DFT results

MS-B86bl run on Al₄Ni₃Ru₂Ti in P4mm, no. 99 (remark: doubtful: it includes the strain energy of another functional's geometry) finished: E_form = -0.70 eV/atom
r2SCAN run on CoPt2Al4 in C2/m finished: average DOS within approximately ±0.4 eV of the Fermi level = 0.203 states/eV per atom
PBEsol run on GaIn₂P₂Sb in Imm2, no. 44 finished: incompressibility = 62 GPa
PBEsol+DMFT run on 1T-PtS2 in P-3m1, V substituting for Pt, 11.1% V finished: max. long-lived d moment (PM state) = 2.697 Bohr magnetons, maximum equal-time d-shell moment = 3.001 Bohr magnetons